Simulation summary

formula	symmetry	system	method	remark	result
Fe5CoPt2Ni2	Pmm2	Cu substituting for Fe (next to 4 Co, 4 Fe and 4 Pt), 20% Cu	PBEsol	-	density of electronic states g(E) within roughly 0.4 eV on either side of the Fermi level 0.882 states/eV per atom; spin polarisation near the Fermi level -44.94 %; total spin moment m_s of the cell 14.28 μB; largest on-site spin moment 2.829 μB
Ca1 I6 Mg2	-	neutral magnesium-site vacancy (VMg) in a sheet, 27-atom cell	HSE06	doubtful	calculated largest eigenvalue gap in the neighborhood of the Fermi level 2.157 eV
Mg2CdSnO4	Pm	Ag substituting for Mg (site 1 of 2), 1 in 8	rev-vdW-DF2	doubtful: the moment doesn't fit the electron count, so bands are partly filled on this k-mesh	calculated largest eigenvalue gap in the neighborhood of the Fermi level 0.569 eV; calculated HOMO-LUMO gap 0.000 eV
Ni1 Pd1 Si2	Pmc2_1, #26	neutral antisite palladium on the nickel sublattice (PdNi), 32-atom cell	r2SCAN	-	density of electronic states g(E) within roughly 0.4 eV on either side of the Fermi level 0.266 states/eV per atom